Computed values

Calculations on Hf2TiC3 in Immm with DFT (r2SCAN) yield a density of 10.38 g/cm³, an energy above competing phases of 48 meV/atom, a cohesive energy of 7.71 eV/atom and a states at Fermi level of 0.13 per eV per atom.
With r2SCAN+rVV10, we obtain for RbAuTe in Pmma a density of 6.41 g/cm³, an energy above competing phases of -52 meV/atom and a cohesive energy of 3.12 eV/atom.
With r2SCAN+U, we obtain for Mn2HfO6 in Pbcn a density of 7.25 g/cm³.
With DFT (r2SCAN), we obtain for TbCr4Al8 in I4/mmm a density of 4.59 g/cm³, an energy above competing phases of -4 meV/atom and a states at Fermi level of 0.28 per eV per atom.
With DFT (r2SCAN), we obtain for Li5PS in P4/mmm a density of 1.64 g/cm³, an energy above competing phases of 50 meV/atom and a cohesive energy of 3.09 eV/atom.
Calculations on Mn2Co3Al in Cmmm with DFT (r2SCAN) yield a density of 7.63 g/cm³, an energy above competing phases of 35 meV/atom, a cohesive energy of 4.30 eV/atom and a states at Fermi level of 0.36 per eV per atom.
With DFT (r2SCAN), we obtain for Mg14ZnGa in P-6m2 a density of 2.32 g/cm³, an energy above competing phases of 36 meV/atom, a cohesive energy of 1.78 eV/atom and a states at Fermi level of 0.36 per eV per atom.
Calculations on La4MgMo2O12 in P-1 with r2SCAN+U yield a density of 6.66 g/cm³ and an energy above competing phases of 21 meV/atom.
Calculations on AgScSe2 in P212121 with DFT (r2SCAN) yield a density of 5.78 g/cm³, an energy above competing phases of 18 meV/atom and a cohesive energy of 4.25 eV/atom. Experimentally, AgScSe2 (P212121) has a density of 5.33 g/cm³ (orthorhombic, AgErSe2 type, X-ray density).
Calculations on Ni3Zn4 in P63/m with DFT (r2SCAN) yield a density of 8.69 g/cm³, an energy above competing phases of 67 meV/atom, a cohesive energy of 3.01 eV/atom and a states at Fermi level of 0.48 per eV per atom.
With DFT (r2SCAN), we obtain for Nd3RuO7 in Amm2 a density of 6.96 g/cm³.
Calculations on Fe2Ni3 in P4/mmm with DFT (r2SCAN) yield a density of 8.67 g/cm³, an energy above competing phases of 1 meV/atom, a cohesive energy of 4.77 eV/atom and a states at Fermi level of 0.55 per eV per atom.
Calculations on Rb3(CO3)F in R-3c with DFT (r2SCAN) yield a density of 3.72 g/cm³, an energy above competing phases of 6 meV/atom and a cohesive energy of 4.53 eV/atom.
With DFT (r2SCAN), we obtain for CaTiAs2 in R-3m a density of 4.66 g/cm³, an energy above competing phases of -10 meV/atom, a cohesive energy of 4.31 eV/atom and a states at Fermi level of 0.20 per eV per atom.
Calculations on SrCa4(PO4)3F in P21/m with DFT (r2SCAN) yield a density of 3.41 g/cm³, an energy above competing phases of 3 meV/atom and a cohesive energy of 5.89 eV/atom.
With r2SCAN+U, we obtain for LiCrVO4 in Imma a density of 4.10 g/cm³ and an energy above competing phases of 23 meV/atom.